| crystal | symmetry | system | method | remark | work function Φ [eV] | measured |
|---|---|---|---|---|---|---|
| NiCoGeSi(010) slab | #31 | slab thickness = 10.5 Å | DFT-r2SCAN | - | 4.84 | - |
| B27 iron monoboride(001) slab | - | slab thickness = 6.0 Å | DFT-PBE | - | 4.66 | FeB (Pnma): work function 3.6 eV |
| WTa | - | (010) film, film thickness ~9 Å, {110}-oriented with respect to the parent cubic axes, Ti in place of the outermost Ta | DFT-PBE | - | 4.57 | - |
| IrSn2 | Fm-3m | (110) surface, 11.2 Å film | DFT (LDA) | - | 4.81 | - |
| SnCuO2 | P4mm | sheet, 1 layer | PBE+D3(BJ) | - | 5.09 | - |
| Ta<sub>6</sub>C<sub>5</sub>Si | - | (100) film, slab thickness ca. 10 Å, Miller indices {110} referred to the underlying cubic lattice | DFT-r2SCAN | - | 3.84 | - |
| Fe2CoCu | Pmmm | (110) surface, 4.2 Å film | DFT-PBE | - | 4.74 | - |
| Co2GaAl | - | (110) film, about 8 Å thick | DFT-PBEsol | - | 4.95 | - |
| NiCoSi<sub>4</sub>(100) slab | #59 | slab thickness = 5.7 Å | DFT (LDA) | - | 5.06 | - |
| FeNi(10-11) slab | #166 | slab thickness = 8.5 Å | DFT-PBEsol | - | 4.75 | - |
| CoCuSi2 | - | (010) film, about 11 Å thick (on the ordered crystal's own axes), with Ag for the outermost Cu | DFT-PBEsol | - | 3.72 | - |
| MoWN<sub>2</sub>(11-20) slab | #156 | slab thickness = 4.2 Å | DFT-PBE | - | 3.86 | - |
| hafnium indium carbide MAX phase(10-10) slab | #194 | slab thickness = 14.4 Å | vdW-DF-cx | - | 3.17 | - |
| In<sub>2</sub>Pd | - | (010) film, ~7 Å thick ({100} of the parent tetragonal lattice), outermost In replaced by Ga | DFT-PBEsol | - | 4.54 | - |
| Nb<sub>2</sub>CN(11-20) slab | #156 | slab thickness = 8.2 Å | DFT-PBE | - | 3.84 | - |
| TiRhCoAl | P4mm | (110) surface, 6.4 Å film | revPBE | - | 4.20 | - |
| BiSbTe<sub>3</sub> | - | Si incorporated on the Bi sublattice in a sheet, with 12.5% silicon | PBEsol+D3(BJ) | - | 4.77 | - |
| indium(II) telluride (InTe) | - | neutral In-site vacancy in a sheet, 36-atom supercell | DFT-PBEsol | - | 5.28 | - |
| MoTiN<sub>2</sub>(10-10) slab | #164 | slab thickness = 4.9 Å | DFT-PBEsol | - | 4.38 | - |
| Al<sub>4</sub>Mg(001) slab | #12 | slab thickness = 12.5 Å | AM05 | - | 4.09 | - |
| SnNbS<sub>4</sub> | #12 | sheet, 1-layer | optB88-vdW | - | 6.09 | - |
| Al<sub>3</sub>Cu<sub>2</sub> | - | (0001) film, slab thickness of about 10 Å | DFT-PBE | - | 4.34 | - |
| InSb | Pmmn | (010) surface, 6.1 Å film | DFT (LDA) | - | 5.12 | InSb (F-43m): work function 4.77 eV (300 K, photoelectric emission) |
| PtPdGeSi | Pmc21 | (010) surface, 18.5 Å film | DFT-PBE | - | 4.68 | - |
| Al<sub>5</sub>W(10-10) slab | #182 | slab thickness = 8.4 Å | revPBE | - | 3.89 | - |
| Hf2Au | - | (001) film, about 12 Å thick, with Mn for the outermost Hf | DFT-r2SCAN | - | 3.63 | - |
| GaNi<sub>2</sub>As(010) slab | #26 | slab thickness = 17.4 Å | DFT-PBE | - | 4.55 | - |
| AsGaSe2Te | Cm | sheet, 2 layers | LAK | doubtful | 5.45 | - |
| orthorhombic NiTiSi(010) slab | - | slab thickness = 3.6 Å | DFT-PBE | - | 4.17 | - |
| tantalum(IV) carbide (TaC) | - | (001) film, thickness ≈ 9 Å, Nb substituted for the outermost Ta | DFT-PBEsol | - | 3.58 | - |
| TiTaGe2Si2 | C2 | (100) surface, 8.5 Å film | DFT-PBE | - | 4.26 | - |
| CoFeSi<sub>4</sub>(001) slab | #12 | slab thickness = 6.4 Å | DFT-PBEsol | doubtful | 4.75 | - |